When a substrate-free ZrO2 film with a thickness of 8 cation layers, cut parallel to the (101) plane of the polar Pca21 crystal (polar along c, each face carrying 3 HCl per 37 Å² surface cell) is calculated with r2SCAN+rVV10 (remark: not checked against measurements; it may have no barrier to the lower form; only metastable), the effective CN in cation plane 7, counted from the surface toward which the polarization points is 6.6 and the effective CN in cation plane 8, counted from the surface toward which the polarization points is 6.1. When a free-standing (011) film of 8 cation layers cut from monoclinic (P21/c) Hf0.5Zr0.5O2 (Hf and Zr in alternate planes, with 4 H2O taken up on each face per 38 Å² cell) is calculated with r2SCAN+rVV10 (remark: not checked against measurements; some molecules are loosely bound and turn easily; sensitive to the arrangement of H), the effective coordination number CN_eff for cation plane 7, starting from the termination with the higher vacuum level is 6.7 and the effective coordination number CN_eff for cation plane 8, starting from the termination with the higher vacuum level is 6.7. When a substrate-free HfO2 film with a thickness of 8 cation layers, cut parallel to the (101) plane of the polar Pca21 crystal (bulk P ∥ c, 1×2 cell, 3 × [OH⁻(ads) on the +P face, H⁺(ads) on the −P face] per 73 Å² cell) is calculated with r2SCAN+rVV10 (remark: not checked against measurements), the effective CN in cation plane 7, counted from the surface toward which the polarization points is 6.4 and the effective CN in cation plane 8, counted from the surface toward which the polarization points is 5.0.